formula, case, theory, remark, "Bader charge of O (with the core hole, counting its charge) [e]", adsorbate's gain of Bader electrons with the core hole (which overstates the charge transfer)
"HfO2(-111) (monoclinic, clean surface)", "O atom (in C12H10Co2O6; bonded to C, and to Hf of the surface; O-C 1.17 Å, O-surface Hf 2.55 Å; one of 2 alike) of reacted dicobalt hexacarbonyl tert-butylacetylene (rearranged), at a coverage of 0.76/nm²", r²SCAN on r²SCAN+rVV10 geometries, "other products may be lower; less sure, as electrons probably drifted into a level that the hole pulls down", -0.74, 0.16
"SiO2(101) (α-cristobalite, single SiOH: 4.9 nm⁻²)", "O atom (in C9H17N2O3Ti; bonded to C and O) of the adsorbed product of the step O-Ti(C5H5)(NMe2)2* + O3 → O-Ti(NMe2)2(C5H5O3)* (earlier: TiCp(NMe2)3 binds at O-H and loses NMe2 as HNMe2), at a coverage of 0.61/nm²", r²SCAN on r²SCAN+rVV10 geometries, "the product may have lower forms; less sure, as electrons probably drifted into a level that the hole pulls down", -0.31, 0.09